ZrAg2 in Cmcm by r2SCAN → average Bader volume per Zr atom 15.8 Å^3, average Bader volume per Ag atom 20.3 Å^3
Pd4Ru in I4/m by r2SCAN → average Bader volume per Ru atom 14.6 Å^3, average Bader volume per Pd atom 14.9 Å^3
AcAgOSe in P4/nmm by r2SCAN → average Bader volume per Ag atom 19.8 Å^3, average Bader volume per Ac atom 23.0 Å^3, average Bader volume per O atom 14.2 Å^3, average Bader volume per Se atom 28.6 Å^3
BiTa7O19 in P6322 by r2SCAN → average Bader volume per Bi atom 18.2 Å^3, average Bader volume per Ta atom 8.9 Å^3, average Bader volume per O atom 13.2 Å^3
Ba5Al5Ge in P-6m2 by r2SCAN → average Bader volume per Ba atom 30.8 Å^3, average Bader volume per Al atom 27.7 Å^3, average Bader volume per Ge atom 53.9 Å^3
As2BiPZr4 in P-6m2 by r2SCAN → average Bader volume per Zr atom 14.9 Å^3, average Bader volume per Bi atom 33.3 Å^3, average Bader volume per As atom 25.9 Å^3, average Bader volume per P atom 26.0 Å^3
Cs3GaTe4 in Imm2 by r2SCAN+rVV10 → average Bader volume per Cs atom 42.2 Å^3, average Bader volume per Ga atom 17.3 Å^3, average Bader volume per Te atom 53.7 Å^3
BiMnSnO6 in Pc by r2SCAN+U → average Bader volume per Bi atom 12.7 Å^3, average Bader volume per Mn atom 7.9 Å^3, average Bader volume per Sn atom 10.0 Å^3, average Bader volume per O atom 13.0 Å^3